DFT results

TaNiSi (space group Pnma, no. 62), partner: Ni(001), face: (1 1 0) | r²SCAN | r2SCAN work of adhesion to Ni(001) 3.97 J/m2 | adhesion-to-cohesion ratio for contact with nickel (001) at the r²SCAN level 0.77 | interface energy γ_int with the (001) face of nickel from r²SCAN 1.40 J/m2